Calculated properties

formula	space group	case	method	result
BaSr<sub>2</sub>Y<sub>2</sub>Cu<sub>2</sub>PtO<sub>10</sub>	C2/m	temperature: 300, grain: 20	Boltzmann equation in r2SCAN+U	mean relative phonon linewidth at 300 K (BTE, r2SCAN+U) 6.06 %; relative contribution of phonon coherences to the lattice thermal conductivity at 300 K (BTE, r2SCAN+U) 32.91 %
kagome-staircase Ni<sub>3</sub>V<sub>2</sub>O<sub>8</sub>	-	temperature: 300	Boltzmann equation in r2SCAN+U	mean relative phonon linewidth at 300 K (BTE, r2SCAN+U) 1.40 %; relative contribution of phonon coherences to the lattice thermal conductivity at 300 K (BTE, r2SCAN+U) 3.00 %
Ni<sub>2</sub>Mn<sub>3</sub>O<sub>8</sub>	P6<sub>3</sub>mc	temperature: 300	Boltzmann equation in r2SCAN+U+rVV10	mean relative phonon linewidth at 300 K (BTE, r2SCAN+U) 1.10 %; relative contribution of phonon coherences to the lattice thermal conductivity at 300 K (BTE, r2SCAN+U) 4.00 %
CaNiF6	R-3	temperature: 300, grain: 20	Boltzmann equation in r2SCAN+U+rVV10	mean relative phonon linewidth at 300 K (BTE, r2SCAN+U) 8.74 %
LiNi3O4	C2/m	-	Boltzmann equation in r2SCAN+U	mean relative phonon linewidth at 300 K (BTE, r2SCAN+U) 2.02 %
Cs3CoBr5	I4/mcm	-	Boltzmann equation in r2SCAN+U	mean relative phonon linewidth at 300 K (BTE, r2SCAN+U) 12.94 %